First-principles data

When AgSbS(100) (Pnma, orthorhombic) (film thickness 18.5 Å) is calculated with HSE06, the surface energy is 0.20 J m⁻². When BiSnCu2(10-10) (P-3m1, trigonal) (film thickness 7.3 Å) is calculated with r2SCAN, the surface energy is 0.54 J m⁻². We ran LDA on the (110) surface of TaOsSb (F-43m) (6.5 Å film) (remark: doubtful: it includes the strain energy of another functional's geometry) and found that its surface energy is 2.39 J m⁻². We ran r2SCAN on Ni3GeSi2(100) (P2_1/m, monoclinic) (film thickness 11.4 Å) and found that its surface energy is 1.60 J m⁻². We ran MACE-MPA-0 (machine-learned potential) on the (0001) surface of Co3PtNi3 (P63/m) (8.2 Å film) and found that its surface energy is 1.96 J m⁻². We ran r2SCAN on Fe6V7(10-11) (R-3m, rhombohedral) (film thickness 11.9 Å) (remark: doubtful) and found that its surface energy is 2.74 J m⁻². We ran r2SCAN on the (010) surface of Fe5Ir (Cmmm) (8.6 Å film) and found that its surface energy is 2.60 J m⁻². We ran r²SCAN+SOC on ZnAu4(10-11) (R-3m, rhombohedral) (film thickness 10.0 Å) (remark: doubtful: it includes the strain energy of another functional's geometry) and found that its surface energy is 0.93 J m⁻². We ran PET-OMat-S (machine-learned potential) on NiRu4Si5(100) (C2/m, monoclinic) (film thickness 17.6 Å) and found that its surface energy is 1.37 J m⁻². We ran HISS on the (001) surface of KAs (P212121) (11.5 Å film) (remark: doubtful: it includes the strain energy of another functional's geometry) and found that its surface energy is 0.20 J m⁻². We ran PBEsol on Heusler SnPd2Ti(110) (film thickness 4.5 Å) and found that its surface energy is 1.39 J m⁻². We ran HISS on Fe4ScAs2(001) (P4_2/mnm, tetragonal) (film thickness 9.3 Å) (remark: doubtful: it includes the strain energy of another functional's geometry) and found that its surface energy is 0.78 J m⁻².